Relaxed structures from a DFT study of these cases:
- interstitial H in Ta5N6 (P63/mcm)
- a neutral N vacancy in Ta5N6 (P63/mcm)
- H trapped at a vacancy of N in Ta5N6 (P63/mcm)
- a neutral Ta vacancy in Ta5N6 (P63/mcm); the lowest of the inequivalent Ta sites
- H trapped at a vacancy of Ta in Ta5N6 (P63/mcm); the lowest of the inequivalent Ta sites
- H migration by the interstitial mechanism in Ta5N6 (P63/mcm)

They can include metastable forms, forms that only their symmetry keeps from distorting, and reference structures, such as a clean host or a free molecule. Many lattices were held, and may come from another functional. Learned potentials proposed many of the starting structures, and made any amorphous part.

A supercell (1 H, 96 N and 80 Ta atoms), relaxed in r2SCAN:
177
Lattice="10.3869 0 0 -5.1935 8.9953 0 0 0 20.8756" pbc="T T T"
Ta 2.592 1.494 0.016
Ta 7.794 1.503 -0.002
Ta 0.01 2.993 0.003
Ta 5.19 2.996 0.002
Ta 5.197 6.005 0.004
Ta -2.595 7.501 0.018
N 1.771 0.001 1.279
N 6.979 0.001 1.272
N -0.885 1.537 1.268
N 4.313 1.537 1.272
N 1.713 2.969 1.278
N 6.908 2.962 1.264
N -0.819 4.502 1.265
N 4.372 4.496 1.263
N 1.712 6.037 1.262
N 6.904 6.029 1.274
N -0.878 7.463 1.275
N 4.311 7.464 1.27
Ta 3.521 0.001 2.616
Ta 8.709 0.001 2.614
Ta 0.849 1.457 2.615
Ta 6.041 1.459 2.608
Ta -1.749 3.045 2.609
Ta 3.439 3.043 2.611
Ta 0.92 4.499 2.606
Ta 6.114 4.499 2.605
Ta -1.756 5.956 2.612
Ta 3.444 5.954 2.608
Ta -4.344 7.542 2.614
Ta 0.848 7.539 2.607
N 4.296 1.564 3.948
N 6.917 2.968 3.948
N -0.817 4.488 3.946
N 4.377 4.508 3.945
N 1.723 6.031 3.947
N -0.897 7.435 3.949
N 1.789 0.001 3.953
N 6.972 0 3.967
N -0.876 1.535 3.952
N 1.722 2.926 3.967
N -3.474 6.073 3.966
N 4.318 7.464 3.951
Ta 7.809 1.516 5.221
Ta 0.05 2.986 5.202
Ta 5.194 3.022 5.196
Ta 0.002 5.978 5.195
Ta 5.242 6.013 5.201
Ta 2.615 7.48 5.222
Ta 2.605 1.395 5.342
Ta -2.59 7.605 5.344
H 4.873 0.001 5.567
N 4.041 0.003 6.164
N 8.611 0.002 6.492
N 0.831 1.552 6.495
N 6.133 1.581 6.493
N -1.694 2.965 6.49
N 3.521 2.976 6.476
N 0.839 4.492 6.48
N 6.033 4.507 6.481
N -1.674 6.023 6.475
N 3.498 6.031 6.491
N 0.939 7.415 6.494
N 6.025 7.446 6.495
Ta 1.595 0.001 7.756
Ta 6.901 0 7.844
Ta 4.405 1.476 7.788
Ta 9.528 1.463 7.845
Ta 1.767 3.049 7.825
Ta 6.969 3.056 7.838
Ta -0.901 4.494 7.824
Ta 4.294 4.503 7.824
Ta -3.427 5.947 7.824
Ta 1.776 5.941 7.839
Ta -0.789 7.52 7.788
Ta 4.336 7.534 7.844
N 3.429 0.001 8.988
N 3.498 2.946 9.146
N -1.696 6.048 9.147
N 8.616 0.001 9.19
N 6.091 1.536 9.175
N 0.898 1.553 9.169
N -1.703 2.967 9.19
N 0.83 4.494 9.169
N 6.021 4.504 9.169
N 3.491 6.03 9.189
N -4.294 7.444 9.169
N 0.9 7.459 9.177
Ta 2.595 1.383 10.392
Ta 7.777 1.507 10.449
Ta 5.172 3.003 10.422
Ta -0.023 5.993 10.42
Ta 2.586 7.49 10.449
Ta -2.599 7.616 10.391
Ta 0.025 3.004 10.459
Ta 5.22 5.995 10.461
N 6.959 0 11.708
N 4.289 1.535 11.69
N 9.491 1.542 11.709
N 1.701 2.944 11.704
N 6.891 2.966 11.707
N -0.831 4.499 11.708
N 4.362 4.497 11.708
N 1.695 6.032 11.706
N -3.493 6.054 11.705
N -0.903 7.461 11.688
N 4.3 7.457 11.71
N 1.736 0 11.754
Ta 3.497 0 13.049
Ta 6.023 1.457 13.049
Ta 3.421 3.039 13.038
Ta 6.096 4.494 13.05
Ta -1.773 5.958 13.038
Ta 0.829 7.539 13.047
Ta 8.694 0.001 13.054
Ta 0.828 1.46 13.057
Ta 8.621 3.046 13.052
Ta 0.903 4.502 13.05
Ta 3.427 5.951 13.051
Ta 6.021 7.537 13.059
N 1.75 0 14.4
N 6.955 -0.001 14.395
N 4.295 1.54 14.383
N 9.489 1.54 14.395
N 1.702 2.969 14.386
N 6.895 2.963 14.389
N -0.836 4.502 14.394
N 4.357 4.493 14.393
N 1.699 6.036 14.39
N 6.893 6.029 14.388
N -0.896 7.462 14.378
N 4.295 7.457 14.394
Ta 2.586 1.493 15.653
Ta 7.779 1.505 15.659
Ta 0 2.996 15.655
Ta 5.185 2.997 15.657
Ta -0.018 6.002 15.653
Ta 5.191 5.997 15.656
Ta -2.597 7.502 15.657
Ta 2.59 7.494 15.658
N 3.417 0.002 16.929
N 8.605 0.001 16.923
N 0.882 1.538 16.93
N 6.072 1.536 16.93
N 3.48 2.962 16.927
N 8.673 2.96 16.926
N 0.813 4.501 16.924
N 6.01 4.499 16.926
N -1.716 6.031 16.931
N 3.477 6.034 16.926
N 0.881 7.456 16.927
N 6.078 7.457 16.928
Ta 1.679 0.001 18.269
Ta 6.87 0 18.268
Ta 4.348 1.456 18.269
Ta 9.543 1.457 18.268
Ta 1.753 3.042 18.27
Ta 6.946 3.042 18.269
Ta -0.919 4.497 18.27
Ta 4.274 4.499 18.269
Ta 1.752 5.954 18.269
Ta 6.947 5.954 18.27
Ta -0.846 7.54 18.27
Ta 4.35 7.539 18.267
N 3.415 0.001 19.61
N 8.611 0.002 19.61
N 0.886 1.533 19.609
N 6.078 1.535 19.613
N -1.709 2.963 19.611
N 3.483 2.96 19.611
N 0.819 4.499 19.611
N 6.011 4.498 19.612
N -1.714 6.034 19.61
N 3.481 6.032 19.608
N -4.305 7.46 19.61
N 0.887 7.46 19.614
Ta -0.01 6.001 20.873
Ta 2.605 7.492 20.873

A supercell (1 H, 96 N and 80 Ta atoms), relaxed in r2SCAN:
177
Lattice="10.3869 0 0 -5.1935 8.9953 0 0 0 20.8756" pbc="T T T"
N 1.773 0.001 1.264
N 6.967 0 1.265
N -0.887 1.537 1.264
N 4.306 1.536 1.265
N 1.711 2.965 1.267
N 6.904 2.965 1.267
N -0.824 4.498 1.265
N 4.37 4.498 1.266
N -3.485 6.034 1.265
N 1.709 6.034 1.266
N -0.886 7.461 1.266
N 4.307 7.462 1.266
Ta 3.51 0.001 2.605
Ta 8.704 0.001 2.606
Ta 0.841 1.458 2.606
Ta 6.034 1.458 2.606
Ta -1.756 3.042 2.605
Ta 3.437 3.043 2.606
Ta 0.915 4.499 2.606
Ta 6.107 4.499 2.606
Ta -1.756 5.956 2.606
Ta 3.437 5.954 2.605
Ta -4.352 7.539 2.605
Ta 0.841 7.539 2.606
N 6.961 0.004 3.944
N 4.308 1.534 3.945
N 9.498 1.53 3.942
N 1.712 2.967 3.946
N 6.911 2.967 3.941
N -0.828 4.498 3.946
N 4.368 4.498 3.949
N -3.479 6.032 3.943
N 1.709 6.034 3.948
N -0.887 7.47 3.941
N 4.31 7.466 3.943
N -3.425 8.991 3.943
Ta 2.594 1.488 5.199
Ta 7.787 1.501 5.223
Ta -0.009 2.99 5.198
Ta 5.207 2.989 5.199
Ta -0.017 6.004 5.198
Ta 5.202 6.005 5.198
Ta -2.595 7.495 5.223
Ta 2.6 7.509 5.197
N 3.423 0.003 6.487
N 8.618 -0.001 6.486
N 0.882 1.527 6.48
N 6.075 1.531 6.488
N 3.499 2.935 6.484
N -1.71 2.965 6.487
N 0.792 4.498 6.483
N 6.025 4.499 6.478
N -1.712 6.027 6.488
N 3.498 6.06 6.486
N -4.309 7.462 6.487
N 0.884 7.465 6.478
Ta 6.875 0.003 7.828
Ta 4.356 1.451 7.829
Ta 9.545 1.456 7.829
Ta 1.727 2.992 7.828
Ta 6.951 3.041 7.828
Ta -0.921 4.498 7.828
H 2.598 4.496 7.836
Ta 4.338 4.499 7.828
Ta -3.435 5.956 7.828
Ta 1.727 6.006 7.828
Ta -0.842 7.54 7.828
Ta 4.357 7.546 7.829
Ta -3.511 8.994 7.829
N 3.424 0.002 9.17
N 0.883 1.529 9.177
N 6.075 1.531 9.168
N 3.5 2.934 9.174
N -1.71 2.966 9.171
N 0.791 4.498 9.174
N 6.025 4.499 9.178
N -1.711 6.027 9.168
N 3.498 6.06 9.171
N 0.884 7.466 9.178
N 6.078 7.462 9.171
N 3.423 8.994 9.17
Ta 7.787 1.501 10.433
Ta -2.594 7.496 10.433
Ta 2.595 1.486 10.459
Ta -0.01 2.991 10.459
Ta 5.208 2.99 10.457
Ta -0.015 6.004 10.458
Ta 5.202 6.003 10.459
Ta 2.599 7.508 10.459
N 6.962 0.004 11.713
N 4.309 1.534 11.711
N 9.498 1.53 11.714
N 1.712 2.965 11.711
N 6.91 2.967 11.716
N -0.828 4.498 11.711
N 4.368 4.497 11.709
N -3.479 6.032 11.713
N 1.71 6.032 11.709
N -0.886 7.469 11.716
N 4.31 7.465 11.713
N -3.425 8.991 11.714
Ta 3.511 0.001 13.051
Ta 8.704 0.001 13.051
Ta 0.841 1.458 13.051
Ta 6.035 1.457 13.051
Ta -1.756 3.041 13.051
Ta 3.437 3.042 13.051
Ta 0.915 4.499 13.051
Ta 6.108 4.499 13.051
Ta -1.756 5.955 13.051
Ta 3.437 5.954 13.051
Ta -4.352 7.539 13.051
Ta 0.841 7.539 13.051
N 1.774 0.001 14.392
N 6.967 0 14.392
N -0.887 1.536 14.392
N 4.306 1.536 14.392
N 1.711 2.965 14.39
N 6.904 2.965 14.39
N -0.824 4.498 14.392
N 4.37 4.498 14.391
N -3.484 6.034 14.391
N 1.709 6.034 14.391
N -0.886 7.462 14.39
N 4.308 7.463 14.391
Ta 2.595 1.501 15.661
Ta 7.788 1.501 15.661
Ta 0.001 2.998 15.66
Ta 5.195 2.997 15.66
Ta -0.002 5.998 15.66
Ta 5.192 5.999 15.66
Ta -2.595 7.495 15.661
Ta 2.598 7.496 15.661
N 3.421 0.002 16.926
N 8.615 0.002 16.927
N 0.885 1.534 16.928
N 6.078 1.533 16.928
N -1.71 2.965 16.927
N 3.483 2.965 16.927
N 0.825 4.499 16.927
N 6.017 4.499 16.926
N -1.712 6.031 16.928
N 3.481 6.031 16.928
N -4.307 7.462 16.927
N 0.886 7.462 16.927
Ta 1.682 0.001 18.266
Ta 6.875 0.001 18.266
Ta -0.841 1.457 18.266
Ta 4.353 1.457 18.266
Ta 1.756 3.042 18.266
Ta 6.949 3.042 18.266
Ta -0.915 4.499 18.266
Ta 4.279 4.499 18.266
Ta -3.438 5.955 18.266
Ta 1.756 5.955 18.266
Ta -0.841 7.54 18.266
Ta 4.353 7.54 18.266
N 3.422 0.001 19.606
N 8.615 0.001 19.606
N 0.885 1.534 19.604
N 6.078 1.534 19.604
N -1.711 2.965 19.606
N 3.483 2.965 19.606
N 0.826 4.499 19.605
N 6.018 4.499 19.606
N -1.712 6.032 19.604
N 3.481 6.031 19.604
N -4.307 7.462 19.606
N 0.886 7.462 19.606
Ta 2.595 1.501 20.872
Ta 7.788 1.501 20.872
Ta 0.001 2.999 20.872
Ta 5.195 2.998 20.872
Ta -0.002 5.997 20.872
Ta 5.192 5.999 20.872
Ta -2.595 7.496 20.871
Ta 2.598 7.496 20.872

A supercell (1 H, 96 N and 80 Ta atoms), relaxed in r2SCAN:
177
Lattice="10.3869 0 0 -5.1935 8.9953 0 0 0 20.8756" pbc="T T T"
Ta 2.599 1.498 0.003
Ta 7.789 1.502 0
Ta 0.005 2.998 0.004
Ta 5.195 2.997 0
Ta -0.003 6 -0.001
Ta 5.192 6.003 0.002
Ta -2.591 7.5 0.006
Ta 2.601 7.493 -0.002
N 1.772 0 1.267
N 6.972 0.001 1.265
N -0.885 1.536 1.266
N 4.309 1.535 1.266
N 1.714 2.965 1.267
N 6.909 2.965 1.266
N -0.821 4.499 1.267
N 4.372 4.498 1.264
N -3.481 6.032 1.264
N 1.713 6.034 1.264
N -0.882 7.463 1.268
N 4.31 7.464 1.269
Ta 3.516 0.001 2.604
Ta 8.709 0.002 2.605
Ta 0.844 1.458 2.606
Ta 6.038 1.457 2.605
Ta -1.753 3.043 2.606
Ta 3.441 3.044 2.605
Ta 0.919 4.499 2.606
Ta 6.112 4.498 2.604
Ta -1.753 5.954 2.605
Ta 3.441 5.955 2.606
Ta -4.35 7.539 2.604
Ta 0.844 7.54 2.604
N 1.781 0 3.94
N 6.972 0 3.946
N -0.882 1.542 3.947
N 4.308 1.543 3.945
N 1.713 2.966 3.944
N 6.908 2.965 3.944
N -0.817 4.497 3.947
N 4.377 4.5 3.945
N -3.483 6.036 3.944
N 1.713 6.035 3.944
N -0.885 7.457 3.943
N 4.314 7.458 3.946
Ta 2.596 1.492 5.221
Ta 7.792 1.504 5.21
Ta 0.015 3.002 5.22
Ta 5.198 3.004 5.215
Ta 0.001 6 5.214
Ta 5.203 5.995 5.222
Ta -2.597 7.505 5.224
Ta 2.603 7.495 5.209
N 3.46 0.002 6.451
N 8.618 0.001 6.474
N 0.886 1.532 6.469
N 6.093 1.535 6.474
N -1.71 2.963 6.475
N 3.492 2.974 6.472
N 0.835 4.506 6.472
N 6.032 4.493 6.474
N -1.703 6.022 6.473
N 3.482 6.034 6.478
N -4.306 7.466 6.47
N 0.901 7.461 6.474
Ta 1.702 0.003 7.773
Ta 6.888 0 7.819
Ta -0.841 1.462 7.811
Ta 4.372 1.459 7.799
Ta 6.956 3.042 7.819
Ta 1.763 3.059 7.805
Ta -0.911 4.501 7.817
Ta 4.282 4.496 7.817
Ta 6.956 5.938 7.805
Ta 1.762 5.955 7.82
Ta -0.822 7.537 7.799
Ta 4.354 7.535 7.813
N 3.482 0.001 9.078
N 0.867 1.625 9.111
N 6.059 7.369 9.113
N 8.623 0.002 9.167
N 6.084 1.535 9.161
N 3.482 2.92 9.165
N -1.702 2.965 9.165
N 0.815 4.511 9.166
N 6.009 4.487 9.166
N 3.489 6.031 9.165
N -1.712 6.077 9.165
N 0.893 7.46 9.163
H -3.725 8.993 9.993
Ta 2.535 1.362 10.439
Ta 7.789 1.508 10.43
Ta 5.162 2.978 10.426
Ta -0.032 6.016 10.426
Ta 2.597 7.489 10.43
Ta -2.657 7.636 10.439
Ta 0.014 3.016 10.463
Ta 5.204 5.978 10.466
N 6.969 0 11.698
N -0.886 1.538 11.705
N 4.275 1.539 11.707
N 1.69 2.937 11.73
N 6.891 2.961 11.699
N -0.834 4.509 11.709
N 4.358 4.486 11.71
N 1.696 6.036 11.698
N 6.883 6.061 11.727
N -0.915 7.458 11.707
N 4.309 7.461 11.706
N 1.796 0.001 11.936
Ta 6.032 1.457 13.048
Ta 8.621 3.045 13.048
Ta 3.426 5.952 13.048
Ta 0.839 7.54 13.048
Ta 3.517 0 13.127
Ta 8.697 0.001 13.05
Ta 0.826 1.467 13.098
Ta 3.425 3.043 13.054
Ta 0.904 4.502 13.053
Ta 6.098 4.494 13.053
Ta -1.769 5.954 13.054
Ta 6.02 7.53 13.098
N 6.959 0 14.387
N 4.314 1.542 14.403
N 9.482 1.542 14.399
N 1.707 2.978 14.412
N 6.9 2.962 14.388
N -0.833 4.496 14.396
N 4.361 4.5 14.395
N 1.703 6.037 14.389
N 6.898 6.02 14.411
N -0.878 7.457 14.401
N 4.29 7.455 14.399
N 1.743 0 14.47
Ta 2.6 1.503 15.675
Ta 7.78 1.497 15.66
Ta -0.005 2.997 15.668
Ta 5.189 3.001 15.655
Ta -0.009 5.995 15.654
Ta 5.188 5.997 15.669
Ta -2.589 7.493 15.676
Ta 2.589 7.498 15.659
N 3.421 0.002 16.934
N 8.611 0.001 16.927
N 0.884 1.541 16.937
N 6.075 1.54 16.933
N 3.487 2.968 16.937
N 8.673 2.961 16.932
N 0.818 4.498 16.932
N 6.013 4.499 16.933
N -1.71 6.025 16.938
N 3.478 6.033 16.931
N 0.884 7.455 16.931
N 6.08 7.453 16.936
Ta 1.679 0 18.274
Ta 6.873 0.001 18.27
Ta 4.352 1.458 18.275
Ta 9.544 1.457 18.271
Ta 1.753 3.044 18.276
Ta 6.948 3.042 18.272
Ta -0.917 4.498 18.274
Ta 4.276 4.498 18.274
Ta 1.754 5.954 18.271
Ta 6.947 5.952 18.276
Ta -0.841 7.538 18.274
Ta 4.35 7.539 18.27
N 3.421 0.001 19.611
N 8.612 0.001 19.611
N 0.885 1.534 19.612
N 6.08 1.534 19.611
N -1.709 2.964 19.613
N 3.483 2.965 19.615
N 0.823 4.499 19.612
N 6.016 4.499 19.615
N -1.713 6.031 19.613
N 3.481 6.031 19.609
N -4.307 7.461 19.614
N 0.888 7.461 19.612

A supercell (1 H, 96 N and 80 Ta atoms), relaxed in r2SCAN:
177
Lattice="10.3869 0 0 -5.1935 8.9953 0 0 0 20.8756" pbc="T T T"
Ta 5.199 2.994 -0.002
Ta 5.196 5.998 -0.001
N 6.966 0.001 1.249
N -0.875 1.52 1.236
N -0.875 7.473 1.238
N -3.42 8.991 1.248
N 4.318 1.536 1.251
N 1.718 2.973 1.254
N 6.909 2.966 1.263
N -0.815 4.496 1.26
N 4.38 4.496 1.264
N -3.48 6.029 1.262
N 1.717 6.022 1.252
N 4.318 7.457 1.252
Ta 3.513 0.014 2.579
Ta 0.852 1.451 2.574
Ta 6.044 1.456 2.601
Ta -1.752 3.039 2.586
Ta 3.444 3.043 2.597
Ta 0.92 4.498 2.606
Ta 6.114 4.497 2.608
Ta -1.752 5.955 2.586
Ta 3.444 5.95 2.597
Ta -4.343 7.538 2.602
Ta 0.851 7.542 2.573
Ta 3.514 8.981 2.578
N 1.793 0.002 3.933
N 4.304 1.54 3.943
N 9.505 1.464 3.865
N 1.715 2.939 3.93
N 6.906 2.956 3.949
N 1.715 6.054 3.93
N -0.882 7.53 3.866
N 4.305 7.457 3.942
N 1.793 8.992 3.933
N -0.804 4.496 3.952
N 4.382 4.497 3.954
N -3.481 6.04 3.95
Ta -0.092 2.847 5.137
Ta -0.086 6.152 5.138
Ta 2.583 1.493 5.189
Ta 7.86 1.55 5.231
Ta 5.195 2.985 5.233
Ta 5.194 6.01 5.231
Ta -2.529 7.45 5.233
Ta 2.582 7.504 5.186
H -0.206 4.498 6.275
N 8.601 0.007 6.486
N 0.878 1.543 6.489
N 6.078 1.548 6.496
N 3.476 2.956 6.486
N 0.852 4.5 6.489
N 6.004 4.499 6.489
N 3.475 6.042 6.485
N 0.879 7.455 6.49
N 6.078 7.451 6.493
N -1.785 8.993 6.488
N -1.696 3.006 6.561
N -1.697 5.994 6.561
Ta 6.865 0.007 7.832
Ta -0.847 1.467 7.846
Ta 4.339 1.455 7.832
Ta 1.753 3.031 7.848
Ta 6.932 3.04 7.842
Ta 4.263 4.5 7.835
Ta 1.753 5.969 7.848
Ta 6.932 5.958 7.842
Ta -0.849 7.533 7.846
Ta 4.339 7.544 7.83
Ta -3.522 8.991 7.832
Ta -0.96 4.5 7.979
N 3.411 -0.001 9.174
N 8.606 0.007 9.17
N 0.881 1.528 9.177
N 6.067 1.533 9.179
N 3.477 2.962 9.178
N 8.646 2.967 9.215
N 0.847 4.501 9.203
N 6.002 4.5 9.18
N -1.743 6.033 9.214
N 3.475 6.036 9.175
N 0.882 7.47 9.18
N 6.068 7.465 9.178
Ta 2.589 1.499 10.442
Ta 5.189 2.998 10.439
Ta 5.187 6.005 10.437
Ta 2.594 7.503 10.442
Ta 7.793 1.495 10.454
Ta 0.004 2.992 10.455
Ta 0.002 6.009 10.456
Ta -2.592 7.503 10.455
N 1.768 0.007 11.716
N 4.3 1.538 11.712
N 9.496 1.532 11.721
N 1.71 2.962 11.72
N 6.897 2.962 11.712
N -0.82 4.498 11.717
N 4.368 4.498 11.708
N 1.709 6.039 11.718
N 6.895 6.037 11.712
N -0.888 7.468 11.723
N 4.301 7.462 11.714
N 1.768 8.99 11.718
Ta 6.105 4.499 13.05
Ta 3.508 0.003 13.056
Ta 8.702 0 13.056
Ta 0.838 1.457 13.057
Ta 6.03 1.457 13.053
Ta 3.434 3.043 13.053
Ta 8.627 3.042 13.054
Ta 0.913 4.499 13.057
Ta -1.759 5.955 13.054
Ta 3.435 5.955 13.053
Ta 0.839 7.541 13.058
Ta 6.03 7.54 13.053
N 1.769 0 14.395
N 6.961 0 14.396
N 4.304 1.537 14.393
N 9.497 1.534 14.395
N 1.71 2.965 14.395
N 6.9 2.962 14.39
N -0.828 4.497 14.393
N 4.367 4.498 14.392
N 1.708 6.033 14.397
N 6.9 6.037 14.393
N -0.888 7.465 14.393
N 4.306 7.463 14.392
Ta 2.594 1.5 15.655
Ta 7.791 1.5 15.656
Ta -0.001 3 15.66
Ta 5.193 3.001 15.659
Ta -0.006 5.997 15.658
Ta 5.187 5.995 15.659
Ta -2.591 7.497 15.657
Ta 2.599 7.497 15.656
N 3.423 0.001 16.922
N 8.616 0.002 16.922
N 0.886 1.534 16.922
N 6.081 1.537 16.923
N -1.71 2.965 16.92
N 3.485 2.964 16.923
N 0.827 4.5 16.921
N 6.021 4.499 16.921
N -1.712 6.03 16.923
N 3.483 6.031 16.924
N -4.305 7.458 16.92
N 0.887 7.46 16.92
Ta 1.683 0.001 18.26
Ta 6.876 0 18.261
Ta -0.839 1.457 18.26
Ta 4.354 1.457 18.262
Ta 1.759 3.042 18.259
Ta 6.95 3.042 18.261
Ta -0.913 4.498 18.259
Ta 4.28 4.498 18.26
Ta -3.437 5.954 18.261
Ta 1.759 5.954 18.259
Ta -0.84 7.54 18.261
Ta 4.354 7.54 18.263
N 3.419 0.001 19.599
N 8.613 0.001 19.6
N 0.891 1.538 19.598
N 6.079 1.534 19.6
N -1.706 2.966 19.596
N 3.489 2.961 19.604
N 0.828 4.498 19.599
N 6.015 4.498 19.6
N -1.709 6.027 19.595
N 3.487 6.033 19.602
N -4.306 7.459 19.6
N 0.893 7.457 19.598
Ta 2.597 1.499 20.873
Ta 7.797 1.505 20.864
Ta 0 2.995 20.865
Ta -0.002 5.997 20.862
Ta -2.589 7.488 20.864
Ta 2.596 7.494 20.873

A supercell (1 H, 95 N and 80 Ta atoms), relaxed in r2SCAN:
176
Lattice="10.3869 0 0 -5.1935 8.9953 0 0 0 20.8756" pbc="T T T"
Ta 7.793 1.515 0.003
Ta 0.031 2.979 0.011
Ta 5.227 6.017 0.012
Ta 2.602 7.481 0.004
Ta 2.538 1.356 0.138
Ta -2.66 7.638 0.14
H 1.329 0.003 0.768
N -0.896 1.552 1.271
N 4.338 1.558 1.263
N 1.699 3.002 1.291
N 6.896 2.953 1.265
N -0.814 4.498 1.265
N 4.381 4.495 1.265
N 1.7 6.043 1.265
N 6.893 5.99 1.294
N -0.855 7.437 1.264
N 4.298 7.444 1.27
N 1.792 8.994 1.27
Ta 3.551 0 2.535
Ta 8.722 0 2.609
Ta 0.841 1.515 2.636
Ta 6.05 1.455 2.618
Ta 8.624 3.041 2.619
Ta 3.444 3.057 2.607
Ta 0.923 4.519 2.61
Ta 6.116 4.475 2.611
Ta -1.749 5.938 2.608
Ta 3.43 5.953 2.619
Ta 0.856 7.54 2.619
Ta 6.036 7.479 2.638
N 4.307 1.548 3.945
N -0.886 7.446 3.946
N -3.4 8.994 3.85
N 6.982 -0.001 3.954
N 9.462 1.498 3.963
N 1.747 2.993 3.963
N 6.908 2.957 3.964
N -0.819 4.499 3.957
N 4.373 4.493 3.955
N -3.445 5.998 3.964
N 1.713 6.039 3.963
N 4.27 7.494 3.963
Ta 2.609 1.466 5.175
Ta 7.804 1.503 5.235
Ta 0.007 2.971 5.158
Ta 5.196 2.994 5.231
Ta 0 5.997 5.231
Ta 5.2 6.019 5.159
Ta -2.589 7.522 5.177
Ta 2.611 7.49 5.234
N 3.424 0.001 6.488
N 8.615 0 6.494
N 0.893 1.538 6.463
N 6.076 1.536 6.492
N 3.486 2.947 6.481
N -1.697 2.965 6.484
N 0.812 4.489 6.482
N 6.006 4.505 6.483
N -1.709 6.045 6.481
N 3.495 6.029 6.484
N -4.299 7.456 6.466
N 0.886 7.455 6.492
Ta 1.685 -0.001 7.817
Ta 6.875 -0.001 7.833
Ta -0.836 1.458 7.824
Ta 4.354 1.456 7.831
Ta 1.758 3.04 7.816
Ta 6.951 3.043 7.832
Ta -0.913 4.498 7.826
Ta 4.28 4.497 7.826
Ta -3.436 5.954 7.817
Ta 1.756 5.95 7.833
Ta -0.84 7.538 7.831
Ta 4.356 7.536 7.824
N 3.419 0 9.169
N 8.613 0 9.175
N 0.89 1.533 9.156
N 6.082 1.537 9.174
N -1.708 2.963 9.167
N 3.485 2.964 9.168
N 0.823 4.497 9.169
N 6.016 4.498 9.169
N -1.712 6.028 9.165
N 3.482 6.028 9.163
N -4.302 7.458 9.162
N 0.888 7.458 9.176
Ta 2.593 1.501 10.437
Ta 7.796 1.506 10.441
Ta 0.009 2.989 10.431
Ta 5.192 2.995 10.437
Ta -0.007 6.002 10.436
Ta 5.193 6.006 10.432
Ta -2.589 7.493 10.436
Ta 2.608 7.485 10.441
N 6.978 0 11.704
N -0.882 1.537 11.709
N 4.308 1.537 11.707
N 1.715 2.964 11.711
N 6.908 2.963 11.706
N -0.813 4.495 11.706
N 4.379 4.498 11.706
N -3.481 6.034 11.707
N 1.713 6.034 11.705
N -0.882 7.46 11.711
N 4.314 7.461 11.713
N -3.415 8.994 11.705
Ta 3.516 0 13.05
Ta 6.038 1.457 13.049
Ta 0.845 7.539 13.05
Ta 8.711 0 13.05
Ta 0.847 1.457 13.052
Ta -1.75 3.042 13.051
Ta 3.441 3.042 13.051
Ta 0.92 4.497 13.051
Ta 6.114 4.498 13.051
Ta -1.752 5.954 13.051
Ta 3.442 5.954 13.051
Ta -4.346 7.538 13.05
N -0.883 1.538 14.395
N 4.307 1.538 14.393
N 1.715 2.961 14.395
N 6.907 2.963 14.392
N -0.814 4.496 14.396
N 4.38 4.498 14.396
N -3.481 6.038 14.395
N 1.712 6.034 14.393
N -0.884 7.46 14.393
N 4.313 7.459 14.393
N -3.412 8.994 14.392
N 1.781 8.994 14.395
Ta 2.599 1.493 15.677
Ta 7.792 1.504 15.658
Ta 0.011 2.996 15.667
Ta 5.193 2.992 15.668
Ta -0.002 6.005 15.667
Ta 5.198 6.002 15.668
Ta -2.589 7.503 15.677
Ta 2.602 7.49 15.659
N 3.436 0.001 16.935
N 8.611 0.001 16.927
N 0.886 1.535 16.934
N 6.085 1.536 16.929
N -1.709 2.96 16.926
N 3.49 2.969 16.936
N 0.83 4.497 16.924
N 6.026 4.498 16.924
N -1.705 6.026 16.938
N 3.483 6.034 16.929
N -4.306 7.458 16.932
N 0.891 7.458 16.929
Ta 1.686 0.001 18.278
Ta 6.878 -0.001 18.269
Ta -0.84 1.457 18.27
Ta 4.354 1.454 18.272
Ta 1.766 3.042 18.275
Ta 6.953 3.045 18.27
Ta -0.91 4.493 18.265
Ta 4.284 4.502 18.265
Ta 1.759 5.95 18.27
Ta -3.428 5.952 18.276
Ta -0.84 7.54 18.272
Ta 4.353 7.539 18.271
N 3.409 0 19.598
N 8.612 0.001 19.617
N 6.08 1.536 19.616
N 0.898 1.555 19.609
N 3.484 2.922 19.624
N -1.704 2.962 19.614
N 0.815 4.5 19.613
N 6.008 4.497 19.613
N 3.488 6.032 19.616
N -1.712 6.073 19.625
N -4.296 7.439 19.607
N 0.889 7.457 19.616
Ta 5.135 2.982 20.853
Ta -0.06 6.012 20.854
